Simulation summary

Ge atom dissolved interstitially in amorphous Zr2Al2O7, charge 0, mean over cells' lowest sites; r2SCAN+rVV10 on r2SCAN geometries (remark: not checked against measurements; a learned potential made the glass); solution energy (against bulk Ge): 2.87 eV; solution energy (against a free Ge atom): -1.18 eV
4H-SiC (P63mc), C on Si's site next to Mg on Si's site, on the hexagonal site of Si and the quasi-cubic site of Si, net spin 2 μB at charge 0 and 1 μB at charge -1, in a metastable form at charge -1; DFT-HSE06 (remark: the spin is unsure); transition level above valence band (0/-1): 0.74 eV; transition level below conduction band (0/-1): 2.40 eV